Crystal  System  Theory  Remark  Gallium-71 quadrupolar coupling C_Q [MHz]
low-density a-InGaZnO4 (ρ = 4.75 g/cm³)  Ga atom (bonded to 4 O; 3.56 Å from the defect) at interstitial H (charge -1; as a hydroxyl; nearest metals Zn at 2.5 Å, In at 2.7 Å, In at 2.7 Å, Ga at 2.9 Å and Ga at 3.6 Å)  HSE06 on r²SCAN geometries  such values missed their lab check; a learned potential made the glass; it may ionize in a larger cell; metals trap two of the electrons, and in HSE06 such forms are almost never as stable as charge +1  26.0